## gas-phase ligand exchange Ir(hfac)(CO)2 + SiH2Cl2 → IrCl(CO)2 + SiH2ClOC(CF3)(CHC(CF3)(O)), hfac: hexafluoroacetylacetonate
r2SCAN-D4//ωB97X-D3(BJ) results
remark: not checked against measurements
enthalpy change of the reaction at 298 K: 118.0 kJ mol⁻¹

## N on O's site near the interface of amorphous Al2O3 on amorphous InGaZnO4, 5.2 Å into the amorphous Al2O3 from interface 2, at a site bonded to 3 Al
TASK results
remark: one site in one model; shallow levels aren't counted; a nearby site is lower; a lower state of another sort isn't counted; includes a wider rearrangement of the stack; a more oxidized form may be more stable
stable charge state q at E$_F$ = E$_V$ (amorphous InGaZnO$_4$): 5 e
q(E$_F$ = E$_{CBM}$), a-InGaZnO$_4$: -1 e

## wurtzite Al$_{0.67}$Sc$_{0.33}$N(0001) film sandwiched between two Pt(111) electrodes under short-circuit boundary conditions, 8 cation planes thick, ordered alloy with zigzag chains of the rarer cation, fcc Pt strained to fit the film, abrupt single-domain model, polarized from bottom to top, with one added N atom in the top electrode, one per 55 Å², neutral cell
PBEsol on r2SCAN+rVV10 geometries results
remark: not checked against measurements
ΔE$_f$(added N), N$_2$ reference at 0 K, uncorrected: 0.65 eV

## the reaction Ir(CH2CHCH2)(CO)3* → Ir(CH2CHCH)(CO)3* + H* on Ir(111) precovered with 5.6 CO per nm², 1.61 nm² cell
harmonic transition-state theory on r2SCAN+rVV10//rev-vdW-DF2 results
remark: the same calculation in rev-vdW-DF2 missed its lab check on clean surfaces' barriers; a bond is so stretched that an adsorbate may be little more than its pieces; a ligand is bound by another atom than usual; an adsorbed state may be short-lived; the barrier may be far too high, as the path may not begin at the reactant's lowest pose; may be too fast, as any rise to the separated fragments isn't counted
log10 of the forward rate constant in s⁻¹ at 200 °C: 5.6
log10 of the forward rate constant in s⁻¹ at 300 °C: 6.9
log10 of the forward rate constant in s⁻¹ at 400 °C: 7.7

## Ga-Zn-O in the amorphous phase (Ga:Zn at. ratio 1:2), O atom (neighbours Ga at 1.89 Å (which has 3 O), Ga at 1.89 Å (5 O), Zn at 1.96 Å (4 O); 3.18 Å from the defect) at an O vacancy (charge 0; the missing O was bonded to 2 Ga and 1 Zn; nearest metals Zn at 1.5 Å, Ga at 1.9 Å, Ga at 2.4 Å, Ga at 2.9 Å and Zn at 3.2 Å)
LAK ΔSCF on r2SCAN geometries results
remark: not checked against measurements; a learned potential made the glass; includes a lasting rearrangement of the glass
O 1s XPS binding energy shift vs. the mean over O atoms in the defect-free film: -0.67 eV

## Si$_2$CN$_4$ [Aea2], point defect Ni$_\text{C}$
DD-RSH-CAM results
remark: this charge state isn't settled
r$_{min}$(Ni–N), charge state q = +2: 1.85 Å
Δr(Ni) from the lattice site, q = +2: 1.50 Å
r$_{min}$(Ni–N), charge state q = +1: 1.81 Å
Δr(Ni) from the lattice site, q = +1: 1.38 Å
r$_{min}$(Ni–N), charge state q = 0: 1.81 Å
Δr(Ni) from the lattice site, q = 0: 1.11 Å

## hydroxylated wurtzite ZnO(0001) (5.6 bridging OH/nm²), O atom (bonded to C, and to Zn of the surface; accepting an H bond from O; one of 2 alike) of intact adsorbed CO2, coverage 0.92 × 10¹⁴ cm⁻²
r2SCAN ΔSCF on r2SCAN+rVV10 geometries results
remark: not checked against measurements; the slab has an unscreened polarization field; a bond of the surface opens
ΔBE(O 1s) vs. O bonded to C in CO$_2$(g): -7.04 eV
initial-state contribution to the O 1s core-level shift relative to O bonded to C in gas-phase CO$_2$: -4.38 eV
final-state component ΔE$_{final}$ of the O 1s shift from O bonded to C in CO$_2$ gas: -2.66 eV

## polar orthorhombic Hf$_{0.5}$Zr$_{0.5}$O$_2$ (space group 29) with cation-site Ba at 3.12% and compensating O vacancies on 1.56% of the O sublattice, (111) film, +2% biaxial strain, one Zr$_{16}$Hf$_{15}$BaO$_{63}$ SQS
r2SCAN+rVV10 results
mean polar displacement of the anions from their fluorite sites: 0.267 Å

## hydroxylated β-Ga$_2$O$_3$(010) (5.8 terminal OH/nm², 5.8 bridging OH/nm²), surface O atom (bonded to Ga, and to Mo of the adsorbate; 1.7 Å below the adsorbate-free surface's top heavy atom) beside intact adsorbed MoF6, coverage 0.73 × 10¹⁴ cm⁻²
PBEsol ΔSCF on r2SCAN+rVV10 geometries results
remark: its lab check passed, but had no case like this; at best metastable, as a reacted form is lower; a bond of the surface opens; less sure, as electrons probably drifted into a level that the hole pulls down
BE(O 1s) relative to E$_{vac}$ of the surface prior to adsorption (single-line experimental calibration): 537.05 eV
O 1s binding energy shift relative to the substrate peak: 1.28 eV

## low-density a-InGaZnO$_4$ (ρ = 4.75 g/cm³), Ga atom (bonded to 4 O; 3.39 Å from the defect) at an O vacancy holding two H (charge 0; as two H on metals; the missing O was bonded to 1 In and 3 Zn; nearest metals Zn at 1.8 Å, In at 1.9 Å, Zn at 2.0 Å, Zn at 3.2 Å and Zn at 3.2 Å)
DFT-r2SCAN results
remark: such values missed their lab check; a learned potential made the glass; includes a lasting rearrangement of the glass
⁷¹Ga quadrupole coupling constant (C_Q): 15.1 MHz
electric field gradient asymmetry parameter: 0.65

## HfB$_2$ [P6/mmm], diffusion of interstitial tantalum
DFT-r2SCAN results
q$_{Bader}$(Ta) at the transition state: 0.34 e
μ(Ta) at the transition state: 0 μB
V$_{rel}$ (saddle point): 31.8 Å3
d$_{min}$(Ta-B) at the TS: 2.11 Å
d$_{min}$(Ta-Hf) at the TS: 2.58 Å

## surface reaction AlClI$_3$* → AlClI$_2$* + I* over θ-CuAl$_2$(101) (Al/Cu termination)
rev-vdW-DF2 results
d$_{TS}$(Al-I), breaking bond: 2.74 Å
imaginary frequency of the transition state (magnitude, rigid slab): 68 cm-1
q$_{Bader}$(ads) at the TS: -0.65 e
ΔE$_{ZPE}$‡ for the forward reaction: -0.01 eV

## monoclinic HfO2 [P21/c], Se on O's site, threefold O site, neutral, Se relaxed off the site, 1e20 defects/cm³, averaged over directions
r2SCAN + T-matrix and Boltzmann transport results
remark: this method missed its lab check; the host's anharmonic force constants fit less well than usual
lattice thermal conductivity reduction at 300 K: 21 %
defect contribution to the thermal resistivity at 300 K: 20 m K/kW

## freestanding (101)-oriented tetragonal Hf$_{0.5}$Zr$_{0.5}$O$_2$ (P42/nmc) thin film with a thickness of 5 cation layers, indices based on a 3.6 × 3.6 × 5.2 Å unit cell, layered Hf/Zr ordering, 3 adsorbed H$_2$O per face, 45 Å² surface cell
one-shot HSE06 on r2SCAN+rVV10 orbitals and geometries results
remark: not checked against measurements; the bare film is only metastable; it may have no barrier to the lower form; sensitive to the arrangement of H; only metastable
IP − IP_bare (each from the bulk valence band edge and averaged over both faces): -1.16 eV

## In-Ga-O in the amorphous phase (In:Ga at. ratio 1:2), In atom (neighbours O at 2.05, 2.11, 2.18 and 2.23 Å; H at 1.71 Å; nearest metal Ga at 3.21 Å; 1.71 Å from the defect) at an O vacancy holding one H (charge -1; as H on metal; the missing O was bonded to 2 In and 1 Ga; nearest metals In at 1.6 Å, Ga at 1.8 Å, In at 2.5 Å, Ga at 3.1 Å and Ga at 3.3 Å)
DFT-r2SCAN results
remark: not checked against measurements; a learned potential made the glass; metals trap two of the electrons, and in HSE06 such forms are almost never as stable as charge +1; without the cell's charged background, about 0.2 eV higher per unit of positive charge; with the core hole its sign may differ
initial-state In 1s binding energy relative to the average for indium in the defect-free film: -0.50 eV
initial-state chemical shift of the In 1s XPS binding energy from the same atom's defect-free value: -0.34 eV

## LaAlO$_3$ glass, one He atom, at one cell's bottleneck, in a ring of 3 Al, 1 La and 4 O atoms, centred 2.04 Å from the nearest atom of the undisturbed glass, closest contact He to O 2.20 Å
r2SCAN on r2SCAN+rVV10 geometries results
remark: not checked against measurements; a learned potential made the glass; a lower site may be missing
bottleneck energy of the easiest diffusion path through the glass, relative to the most stable site: 0.88 eV